{"formula": "CuInZr", "sg": "F-43m, no. 216", "xc": "the relaxation of a second structure type (r2SCAN)", "change in DFT band gap on transformation to the ZrBeSi-type structure [eV]": 0.00, "volume change on transformation to the ZrBeSi-type structure [%]": -7.9}
{"formula": "LaRhTe", "sg": "F-43m", "xc": "the relaxation of a second structure type (r2SCAN)", "change in DFT band gap on transformation to the ZrBeSi-type structure [eV]": -0.92, "volume change on transformation to the ZrBeSi-type structure [%]": -3.6}
{"formula": "CdPdSb", "sg": "F-43m, no. 216", "xc": "the relaxation of a second structure type (r2SCAN)", "change in DFT band gap on transformation to the ZrBeSi-type structure [eV]": 0.00, "volume change on transformation to the ZrBeSi-type structure [%]": -7.1}
{"formula": "half-Heusler ScNiSb", "sg": "F-43m", "xc": "the relaxation of a second structure type (r2SCAN)", "change in DFT band gap on transformation to the ZrBeSi-type structure [eV]": -0.36, "volume change on transformation to the ZrBeSi-type structure [%]": -1.0}